bare Mo(110), full inhibitor layer of pentanenitrile (bound by BuCN → C5H8N* + ½ H2), 1.54 nm² cell, 2.6 molecules per nm²
functional: optB88-vdW//r2SCAN+rVV10
remark: r2SCAN+rVV10 missed its lab check on layers' densities and losses
average energy change of the reaction per molecule: -2.66 eV
reaction energy for re-adsorption of the most weakly bound molecule: -2.16 eV

methylated amorphous SiO2 (a model of SiOCH), with 2.8 Si-CH3 and 1.4 OH per nm², full inhibitor layer of aniline (bound by aniline → C6H6N* + H*, opening a bond of the surface), 1.45 nm² cell, 4.1 molecules per nm²
functional: HSE06-D3(BJ)//r2SCAN+rVV10
remark: r2SCAN+rVV10 missed its lab check on layers' densities and losses; one patch of a glass that a learned potential made; sensitive to the site; the slab may have a lower form; this layer may not form
average energy change of the reaction per molecule: -0.52 eV

a-Al2O3 (7.2 OH/nm²), full inhibitor layer of pentanenitrile (bound by BuCN + H* → C5H10N*), grafting density 4.5 molecules/nm², 1.11 nm² simulation cell
functional: ωB97M-V//r2SCAN+rVV10
remark: r2SCAN+rVV10 missed its lab check on layers' densities and losses; one patch of a glass that a learned potential made; sensitive to the site; the slab has a lower form; this layer may not form
average energy change of the reaction per molecule: -1.06 eV
reaction energy for re-adsorption of the most weakly bound molecule: -0.85 eV

a-HfO2 (6.7 OH/nm²), full inhibitor layer of pentanenitrile (bound by BuCN + H* → C5H10N*), grafting density 3.3 molecules/nm², 1.19 nm² simulation cell
functional: rev-vdW-DF2//r2SCAN+rVV10
remark: r2SCAN+rVV10 missed its lab check on layers' densities and losses; one patch of a glass that a learned potential made; this layer may not form
average energy change of the reaction per molecule: -1.23 eV
reaction energy for re-adsorption of the most weakly bound molecule: -1.16 eV

bare Cu(111) slab, full inhibitor layer of butanoic acid (bound by nPrCOOH → C4H7O2* + ½ H2), grafting density 6.1 molecules/nm², 1.48 nm² simulation cell
functional: rev-vdW-DF2//r2SCAN+rVV10
remark: r2SCAN+rVV10 missed its lab check on layers' densities and losses
average energy change of the reaction per molecule: -0.64 eV
reaction energy for re-adsorption of the most weakly bound molecule: -0.49 eV